{"compound": "cubic cesium cadmium trichloride", "space_group": "Pm-3m, #221", "method": "PET-OMAD-S (machine-learned potential)", "remark": "without LO-TO splitting", "highest phonon wavenumber at q = 0 (without LO–TO splitting) [cm-1]": 234}
{"compound": "cubic Cd3Pd", "space_group": "Pm-3m, #221", "method": "DFT-PBE", "mean atomic volume [Å³ per atom]": 19.1}